Calculated properties

1. Cu2In3 (I4/mmm): r2SCAN+rVV10 calculated Eg 0.0 eV
2. In11GaGe6Te36 (P1), no spin: r2SCAN+rVV10 ΔEf -0.1 eV/atom
3. monoclinic ScHf8TiN12 (scandium hafnium titanium nitride) (C2/m): r2SCAN meta-GGA modulus of elasticity in shear 160 GPa, Young modulus 388 GPa
4. hexagonal MgZr12CdC6Te4 (P-6): a learned potential, on a structure that the potential relaxed and DFT didn't volume after relaxation with a machine-learning interatomic potential instead of DFT 17.85 Å³/atom, formation energy from a machine-learning potential on its own relaxed structure without DFT relaxation -0.913 eV/atom, machine-learned force field energy above the hull of competing phases (MLFF-optimised geometry, not optimised by DFT) 32 meV atom⁻¹
5. Hf8Tl3Pb3B4Bi2 (Pmm2), no spin: r2SCAN+rVV10 volumetric mass density 12.24 g/cm^3, cohesive energy (E_coh) 5.46 eV/atom, total DOS at the Fermi energy 0.321 per eV per atom
6. Ti10NbV17S48 (C2/m): r2SCAN meta-GGA modulus of elasticity in shear 37 GPa, Young modulus 91 GPa
7. trigonal TiSi2N4 (P-3m1): r2SCAN meta-GGA E_compound − E_competing phases 101 meV atom⁻¹
8. triclinic Sr4Sm4Ga3AlO16 (P-1): r2SCAN meta-GGA electron density-of-states effective mass 0.70 m0, hole DOS mass 4.75 m0, averaged hole mass from the r2SCAN meta-GGA 1.84 m0, minimum energy separation to the next conduction band for states near the CBM 0.18 eV, smallest principal value of the conduction-band effective mass tensor 0.57 m0, electron effective mass in the heaviest direction 1.00 m0
9. rhombohedral CsTe2O6 (R-3m), (10-11) surface plane: r2SCAN meta-GGA IP 5.2 eV
10. rhombohedral Ni13Ir2O16 (nickel iridium oxide) (R-3m), (10-14) surface plane, on: cation: r2SCAN+U adsorption energy of H2O at a cation site -1.08 eV, adsorption energy of NH3 at a cation site -1.67 eV, relative energy of adsorption ΔEad(H2O) − ΔEad(NH3) at a surface metal or metalloid ion 0.58 eV
11. trigonal Ir9Si5 (iridium silicide) (P-3m1), slab: large: r2SCAN meta-GGA (remark: −1.05 eV and −1.19 eV on other faces) ΔE_NH3* (r2SCAN) -1.26 eV
12. monoclinic YMgAlGeO6 (P21/c): r2SCAN meta-GGA ΔEf -3.0 eV/atom